Calculated properties

α-cristobalite SiO2(101) with 4.9 single silanols per nm², O atom (in CH3AlClO3; bonded to O and C; accepting an H bond from O) of the adsorbed product of the step O-AlMeCl* + O3 → O-AlCl(CH2-OOOH)* (earlier: AlMe2Cl monomer binds at O-H and loses Me as CH4), coverage 0.61 per nm² | r2SCAN+rVV10 (remark: the product may have lower forms) | bond length O-O: 1.41 Å | bond length O-C: 1.46 Å | hydrogen-bond length from H to its acceptor (accepted from O): 1.88 Å | height above the adsorbate-free surface's top heavy atom: 2.1 Å
monoclinic hafnium dioxide (P21/c), Ti atom occupying a Hf lattice site paired with an O interstitial, C1 geometry, q = +1 | PBEsol at r2SCAN's lattice | bond length O-O (at the defect): 1.389 Å
m-zirconium oxide, Ge atom occupying a Zr lattice site paired with an O interstitial, net charge +2, oxygen site of coordination number 3, defect symmetry C1 | HSE06 at r2SCAN's lattice | bond length O-O (the shortest at the defect): 1.443 Å | bond length O-O (the 2nd shortest at the defect): 1.454 Å